Computed values

Ba4TeAt4 (space group C2/m) by r2SCAN+rVV10 → EFG Vzz (Te) 1.22 ×10²¹ V/m², Te-site field-gradient asymmetry parameter 0.09
C12H12Cl4N2O4 (space group C2/c) by r2SCAN with spin–orbit coupling → valence-band spin splitting 0.00 meV, linear-in-k valence-band spin-splitting parameter 0.00 eV Å, conduction-band spin splitting 0.00 meV, CB spin-splitting coefficient α 0.00 eV Å
Na2PO2N (space group Cmc21) by DFT-r2SCAN → minimum P–O interatomic distance 1.56 Å, minimum P–N interatomic distance 1.62 Å, minimum Na–O interatomic distance 2.30 Å
TlBH4 (space group F-43m, No. 216) by r2SCAN shifted to the HSE06 gap with spin–orbit coupling → static refractive index n(0) 1.91, ion-clamped dielectric constant 3.65, index of refraction at 589 nm 1.97, νd 21, direct optical absorption onset E_onset at 1 μm⁻¹ 4.47 eV, calculated offset of the absorption onset above the band gap 0.04 eV